First-principles data

Q: What does r2SCAN meta-GGA give for the Mg_{Si}-Mg_{Si} associate in 4H-silicon carbide [P6₃mc, hexagonal] (4H polytype, charge -1, C1 but nearly Cs symmetry, atom: the defect's Mg, with 4 C as neighbours) (remark: the ground state's spin is unsure; a nearby empty level may soften the modes too much)?
A: The Einstein frequency along the stiffest axis (all other atoms fixed) is 397 cm⁻¹, the second-highest vibrational wavenumber from the single-atom partial Hessian (all other atoms frozen) is 361 cm⁻¹ and the Einstein wavenumber along the softest principal axis (all other atoms fixed) is 345 cm⁻¹.

Task: estimate the r2SCAN meta-GGA result for the Nᵢ-Sb_{Si} associate in c-silicon (charge +2, Cs symmetry, atom: the defect's N, with 3 Si as neighbours).
Answer: Einstein frequency along the stiffest axis (all other atoms fixed) 767 cm⁻¹, second-highest vibrational wavenumber from the single-atom partial Hessian (all other atoms frozen) 745 cm⁻¹ and Einstein wavenumber along the softest principal axis (all other atoms fixed) 263 cm⁻¹